With r²SCAN+rVV10, we obtain for 1T-PdTe2 (0001) deposited on trigonal CaSb2O6 (10-11) a shortest nearest-neighbor distance across the interface of 2.17 Å and an interface dipole barrier of -0.430 eV.

With r²SCAN+rVV10, we obtain for fcc Au (111) deposited on NaCl-type HoN (100) a shortest nearest-neighbor distance across the interface of 2.37 Å and an interface dipole barrier of 2.15 eV.

Calculations on α-Al (111) deposited on hexagonal LaSeF (0001) with r²SCAN+rVV10 yield a shortest nearest-neighbor distance across the interface of 2.58 Å and an interface dipole barrier of -0.526 eV.

Calculations on fcc Pd (111) deposited on wurtz-stannite AgCd2GaS4 (100) with r²SCAN+rVV10 yield a shortest nearest-neighbor distance across the interface of 2.32 Å and an interface dipole barrier of 0.536 eV.